Li2CdSnS4 [Pmn21, no. 31] by PBEsol -> mean electron effective mass 0.26 electron masses
3C-silicon carbide by r2SCAN -> mean electron effective mass 0.29 electron masses [experiment: electron mass 0.31 m_e (zincblende)]
ordered Mg0.5Cd0.25Zn0.25S [Pm, no. 6], (010) in-plane biaxial strain of +2.25% by PBEsol -> mean electron effective mass 0.18 electron masses
YIn2N3 [C2/c, no. 15], (001) in-plane biaxial strain of -1.5% by PBEsol -> mean electron effective mass 0.15 electron masses
SnSiO4 [F-43m] by r2SCAN -> mean electron effective mass 0.50 electron masses
Al3As2Sb [Cm] by PBEsol (remark: doubtful) -> mean electron effective mass 0.33 electron masses
GeS, sheet by PBEsol (remark: doubtful) -> mean electron effective mass 0.17 electron masses
Sr2OSe [R-3m, no. 166] by r2SCAN -> mean electron effective mass 0.46 electron masses
In2Al2S5O [C2, no. 5], under uniaxial strain of +1% in the [100] direction by r2SCAN -> mean electron effective mass 0.18 electron masses
RbZn2AsS [I-4m2] by PBE+D3(BJ)+U -> mean electron effective mass 0.10 electron masses
ordered Mg0.5Hg0.25Zn0.25O [Amm2, no. 38] by LDA -> mean electron effective mass 0.20 electron masses
YInF6 [P4/mmm, no. 123], (110) in-plane biaxial strain of -1.5% by r2SCAN -> mean electron effective mass 0.59 electron masses
ordered Ga0.5Al1.5O3 [R3, no. 146], (0001)-plane biaxial strain: +2.4%, cell clamped out of plane by r2SCAN -> mean electron effective mass 0.36 electron masses
RbLiMgF4 [P4/mmm, no. 123] by PBEsol -> mean electron effective mass 0.56 electron masses
LiBiTi2O6 [R3, no. 146] by PBE (remark: doubtful) -> mean electron effective mass 1.61 electron masses
HfSSe [P3m1] by r2SCAN+D3(BJ) -> mean electron effective mass 0.55 electron masses
cubic BTO, under uniaxial strain of -0.5% in the [110] direction by GLLB-SC -> mean electron effective mass 0.76 electron masses [experiment: unstrained BaTiO3 (phase not stated): electron mass 10 m_e (smallest effective mass, slightly oxygen-deficient)]
LaTa3O9 [C2/m], +1% uniaxial strain along [010] by r2SCAN (remark: doubtful) -> mean electron effective mass 0.49 electron masses
In3Al2GaSe4Te2, two-dimensional crystal, uniaxial strain of +0.75% parallel to the shortest primitive vector by PBEsol -> mean electron effective mass 0.21 electron masses
ordered Cd0.5Zn0.5Te [P-4m2, no. 115] by PBE -> mean electron effective mass 0.06 electron masses
LaAgHf2O6 [P4/mmm, no. 123] by PBE -> mean electron effective mass 0.43 electron masses
MgPb3O4 [I4mm, no. 107] by rev-vdW-DF2 -> mean electron effective mass 0.49 electron masses
ordered Ba0.5Sr0.5ZrO3 [Imm2, no. 44] by revPBE -> mean electron effective mass 0.68 electron masses
CdCl2-type nickel(II) chloride [R-3m, no. 166] by LDA (VWN)+U (remark: doubtful) -> mean electron effective mass 1.85 electron masses
NaBrF [I4/mmm, no. 139], P = 3 GPa by LDA -> mean electron effective mass 0.57 electron masses
ordered AlP0.25As0.75 [Pmm2, no. 25], (001) in-plane biaxial strain of +1% by PBEsol (remark: doubtful) -> mean electron effective mass 0.32 electron masses
RbBSe3 [P21/c] by PBE -> mean electron effective mass 0.83 electron masses
ordered Ga0.5Al0.5N [P3m1, no. 156], (0001) in-plane biaxial strain of -1.2% by LAK -> mean electron effective mass 0.27 electron masses
VTaO4 [Cmc21] by PBE -> mean electron effective mass 1.41 electron masses
MgSnSi2O7 [C2, no. 5] by PBE -> mean electron effective mass 0.45 electron masses
YSc4InN6 [Cm, no. 8] by PBE (remark: doubtful) -> mean electron effective mass 0.40 electron masses
Zr3GeO8 [Pmmm, no. 47] by r2SCAN -> mean electron effective mass 1.00 electron masses